Computed values

Within HSE06 on r2SCAN geometries, an O atom (bonded to 4 Zn; 2.52 Å from the defect) at interstitial H (charge -1; as H on metal; nearest metals Zn at 1.5 Å, Zn at 1.8 Å, Zn at 2.1 Å, Zn at 2.7 Å and Zn at 3.1 Å) in amorphous In-Zn-O with In:Zn = 1:3 (remark: such values missed their lab check; a learned potential made the glass; usually not the lowest form at this charge) is found to have a ¹⁷O QCC (C_Q) of 2.16 MHz.
Within ωB97M-V/C-PCM//B3LYP-D4, the aqueous cleavage of the Ge-O bond of GeH(SiH3)2-OH (a cluster model of SiGe) by HCl (3 further explicit waters, etchant at 1 mol/L, its parts already together, associative path) (remark: this method missed its lab check; no saddle was found, so a constrained structure stands in for it) is found to have a G(TS2) − G(separated reactants) for the Ge–O bond-breaking step at 25 °C of -9.1 kJ/mol.
Within harmonic transition-state theory on RPBE//rev-vdW-DF2, the reaction CH3C(O)O* + O* → CH2C(O)O* + OH* on Pt(111) is found to have a log10 of the forward rate coefficient in s⁻¹ per surface site at 200 °C, for unit coverages of the reactants of -7.9, a log10 of the forward rate coefficient in s⁻¹ per surface site at 300 °C, for unit coverages of the reactants of -4.4, a log10 of the forward rate coefficient in s⁻¹ per surface site at 400 °C, for unit coverages of the reactants of -1.9 and a log10 kb (s⁻¹ per site, unit coverages) at 300 °C of 4.6.
A surface Si atom (bonded to 3 N, and to Cl of the adsorbate; 0.3 Å below the adsorbate-free surface's top heavy atom; one of 3 alike) beside reacted Si2Cl6 (split into Cl4Si2 (on N and Si) and 2 × Cl (on Si)) on bare (0001) β-Si3N4 (areal coverage of 0.67 per square nanometer) was studied in r2SCAN ΔSCF on r2SCAN+rVV10 geometries (remark: its lab check passed, but had no case like this; the surface is metastable, as it has a lower form; other products may be lower), where its Si 2p3/2 core ionization energy (relative to the vacuum level of the surface with no adsorbate, calibrated using one experimental peak) equals 107.02 eV, its Si 2p3/2 binding energy shift relative to the substrate peak equals 0.21 eV, its initial-state term of ΔEB(Si 2p3/2) relative to the substrate line equals 0.26 eV and its Si 2p3/2 final-state shift vs. the substrate line equals -0.05 eV.
Within rev-vdW-DF2 on r2SCAN+rVV10 geometries, the reaction Na-O + NH3 → Na-NH2 + H-O of one molecule with one Na-O bond in amorphous Na2Si2O5 (at one 2.28 Å bond picked as typical, with the attacked Na bonded to 5 O, and the leaving O to 1 Si and 3 Na at angles of 86°, 99° and 134° to the bond) (remark: barely checked against measurements; a learned potential made the glass; other bonds change too; probably about 0.2 eV too low, to judge by coupled cluster on molecules; the search is unsure in glasses with a metal; includes a lasting rearrangement of the glass) is found to have a TS energy (relative to the isolated molecule and bare glass) of 1.90 eV.
the homogeneous gas reaction in which Pt(CH3)2(CO) oxidatively adds SiH2Cl2 to afford PtH(SiHCl2)(CH3)2(CO) was studied in PBE0-D3(BJ)//ωB97X-D3(BJ) (remark: the same calculation in ωB97M-V missed its lab check on transition metals' reaction enthalpies; the bond is only partly broken in the product), where its enthalpy change from reactants to products at 298 K equals -92.8 kJ/mol.
An In atom (bonded to 6 O; 3.97 Å from the defect) at an O vacancy holding one H (charge -1; as H on metal; the missing O was bonded to 1 In, 1 Ga and 1 Zn; nearest metals In at 1.9 Å, Ga at 2.0 Å, Zn at 2.4 Å, In at 2.5 Å and Ga at 3.0 Å) in amorphous InGaZnO_x (In/Ga/Zn molar ratio 3/2/1) was studied in LAK on r2SCAN geometries (remark: such values missed their lab check, which had only other elements; a learned potential made the glass; it may ionize in a larger cell; metals trap two of the electrons, and in HSE06 such forms are almost never as stable as charge +1; includes a lasting rearrangement of the glass; the sign means little, as η is near 1), where its C_Q(¹¹⁵In) equals -209 MHz.
Within PBEsol on r2SCAN+rVV10 geometries, a shorted capacitor of polar (Pca21) Hf0.5Zr0.5O2 (001) between N-ended WN(0001) electrodes (8 cation planes thick, ordered alloy, NiAs-type WN strained to fit the film, abrupt single-domain model, polarization counted from cubic fluorite) (remark: not checked against measurements; the electrode is strained by up to 7.2%; the relaxation didn't fully converge; an electrode reconstructed) is found to have an E⊥ in the film (normal to the film plane, negative if opposing P) of 10.4 MV/cm.